Computed values

Mg₂NiZnSn₂(112̄0) (R3m), 8.7 Å thick by PET-OMat-S (machine-learned potential) => specific surface energy 0.79 J m-2
YSc₂N₃(010) (Immm), 6.9 Å thick by r²SCAN (remark: doubtful: it includes the strain energy of another functional's geometry) => specific surface energy 1.22 J m-2
TiHfCN(112̄0) (R3m), 4.7 Å thick by GGA-PBE (remark: doubtful: it includes the strain energy of another functional's geometry) => specific surface energy 3.35 J m-2
PdSb₂(001) (Pa3̄), 6.6 Å thick by GGA-PBE => specific surface energy 0.55 J m-2
ordered Ta₀.₅Nb₀.₅C(112̄0) (P6̄m2), 7.3 Å thick by MACE-MPA-0 (machine-learned potential) => specific surface energy 2.26 J m-2
α-AgGaO₂(112̄0), 4.5 Å thick by GGA-PBEsol => specific surface energy 1.11 J m-2
Li3Cd (Fm-3m), (110) surface, 7.0 Å film by PET-OMat-S (machine-learned potential) => specific surface energy 0.57 J m-2
MnVO₄(100) (Cmmm), 6.4 Å thick by GGA-PBE => specific surface energy 0.44 J m-2
RuMnO₄(010) (Cmmm), 12.8 Å thick by GGA-PBE (remark: doubtful: the run may have ended in a false, metastable or unconverged electronic or spin state) => specific surface energy 0.80 J m-2
InScZnO₄(112̄0) (R3m), 8.5 Å thick by GGA-PBEsol => specific surface energy 1.12 J m-2
Li₂TaNbO₆(010) (Amm2), 6.6 Å thick by MACE-MPA-0 (machine-learned potential) => specific surface energy 0.25 J m-2
Ni3Ga2Sb2 (C2/m), (110) surface, 10.9 Å film by MACE-MPA-0 (machine-learned potential) => specific surface energy 0.91 J m-2
Hf₃Ge₂(100) (P4/mbm), 14.2 Å thick by PET-OMat-S (machine-learned potential) => specific surface energy 2.08 J m-2
MgSiO3 (C2/m), (100) surface, 6.2 Å film by GGA-PBEsol => specific surface energy 0.23 J m-2
PdAu(110) (Pm3̄m), 6.8 Å thick by rev-vdW-DF2 (remark: doubtful: it includes the strain energy of another functional's geometry) => specific surface energy 1.49 J m-2
Ru₂Ni(112̄0) (P3̄m1), 5.3 Å thick by GGA-PBE (remark: doubtful: it includes the strain energy of another functional's geometry) => specific surface energy 2.57 J m-2